First-principles data

According to HSE, a-In-Zn-O (In:Zn = 2:1) containing an Cl_i defect (remark: a learned potential made the glass; not checked against measurements; a lower hop is often missed; one hop doesn't show how mobile it is) has a standard deviation across sites of the lowest single-hop activation energy of Cl, charge -1 of 0.85 eV.
At the r²SCAN level, substitutional Cl on the O site in amorphous In-Zn-O (In:Zn = 1:5) (remark: a learned potential made the glass; not checked against measurements; a lower hop is often missed; one hop doesn't show how mobile it is; the sites that gave a value needn't be typical) shows a standard deviation across sites of the lowest single-hop activation energy of Cl, charge +1 of 0.77 eV.
According to HSE06 (relaxed in HSE06), vacant O site in amorphous In–W oxide (In:W = 5:1) (remark: a learned potential made the glass; not checked against measurements) has a standard deviation across sites of the minimum activation energy for a single vacancy jump, in the +2 charge state of 0.39 eV.
According to r²SCAN, a-In-Zn-O (In:Zn = 1:1) containing an F_i defect (remark: a learned potential made the glass; not checked against measurements; a lower hop is often missed; one hop doesn't show how mobile it is) has a standard deviation across sites of the lowest single-hop activation energy of F, charge -1 of 0.43 eV.
According to r²SCAN, an O vacancy with one H inside, in amorphous InMgO (cation ratio In:Mg = 5:1) (remark: a learned potential made the glass; not checked against measurements) has a σ over sites of the lowest single-hop barrier for metal-bonded H to hydroxyl, charge +1 of 0.16 eV.
At the HISS level, interstitial O in amorphous InGaZnO4 (cooled at 3 K/ps) (remark: a learned potential made the glass; not checked against measurements; it may sooner change its charge at most sites; a lower hop is often missed) shows a standard deviation over sites of the lowest single-hop barrier (charge 0, the O-O bond passes to another pair of O) of 0.30 eV.
According to HISS, interstitial H in amorphous In-Sb oxide (In:Sb = 5:1) (remark: a learned potential made the glass; not checked against measurements; only 4 of 12 sites gave a value; a larger cell would probably lower r2SCAN's barrier at most sites) has a σ over sites of the lowest single-hop barrier for metal-bonded H to hydroxyl, charge -1 of 0.10 eV.